First-principles data

outward diffusive transport of N at the mixed Si–Ti termination of TiSi(210), axes b < c < a, the most weakly bound atom of an adsorbed layer of 10.3 N atoms/nm² (10 per cell), with the others left on the surface, from its most stable site 2.15 to 4.3 Å deep to that up to 2.15 Å deep | RPBE + harmonic transition-state theory on rescaled rev-vdW-DF2 geometries and vibrations (remark: not checked against measurements; the layer reconstructs the surface, and other reconstructions may be lower) | log₁₀[k(200 °C)/s⁻¹] 1.2 | log₁₀[k(300 °C)/s⁻¹] 3.3 | log₁₀[k(400 °C)/s⁻¹] 4.7
O diffusion into the Ru(10-11) surface, adsorbed oxygen at 4.5 atoms per nm² (3 per cell), only the most loosely bound atom leaving the adlayer, from its most favorable surface site to its most favorable site at most 2.15 Å below the surface | BEEF-vdW + harmonic transition-state theory on rescaled rev-vdW-DF2 geometries and vibrations (remark: not checked against measurements) | log₁₀[k(200 °C)/s⁻¹] -18.9 | log₁₀[k(300 °C)/s⁻¹] -13.4 | log₁₀[k(400 °C)/s⁻¹] -9.5
outward diffusion of F at the Si/Ti-terminated Ti5Si3(0001) surface, 2.1 F atoms/nm², from its most stable site up to 2.15 Å deep to that on the surface | rev-vdW-DF2 + harmonic transition-state theory (remark: not checked against measurements; not fully relaxed) | log₁₀[k(200 °C)/s⁻¹] 6.8 | log₁₀[k(300 °C)/s⁻¹] 7.8 | log₁₀[k(400 °C)/s⁻¹] 8.5
outward diffusion of O at the Si/Ti-terminated C54-TiSi2(131) surface, axes a < b < c, the most weakly bound atom of an adsorbed layer of 5.4 O atoms/nm² (4 per cell), with the others left on the surface, from its most stable site 2.15 to 4.3 Å deep to that up to 2.15 Å deep | BEEF-vdW + harmonic transition-state theory on rescaled rev-vdW-DF2 geometries and vibrations (remark: not checked against measurements) | log₁₀[k(200 °C)/s⁻¹] 12.3 | log₁₀[k(300 °C)/s⁻¹] 12.4 | log₁₀[k(400 °C)/s⁻¹] 12.5
inward diffusion of N at the stepped Rh(211) surface, the most weakly bound atom of an adsorbed layer of 9.9 N atoms/nm² (7 per cell), with the others left on the surface, from its most stable site on the surface to that up to 2.15 Å deep | BEEF-vdW + harmonic transition-state theory on rescaled rev-vdW-DF2 geometries and vibrations (remark: not checked against measurements; metastable, as a structure with two adatoms bonded lies lower; a whole plane shifted sideways, so it may depend on the slab's size) | log₁₀[k(200 °C)/s⁻¹] 4.4 | log₁₀[k(300 °C)/s⁻¹] 5.9 | log₁₀[k(400 °C)/s⁻¹] 7.0
inward diffusion of F at the Mo(100) surface, 1.3 F atoms/nm², from its most stable site up to 2.15 Å deep to that 2.15 to 4.3 Å deep | rev-vdW-DF2 + harmonic transition-state theory (remark: not checked against measurements) | log₁₀[k(200 °C)/s⁻¹] 3.6 | log₁₀[k(300 °C)/s⁻¹] 5.1 | log₁₀[k(400 °C)/s⁻¹] 6.1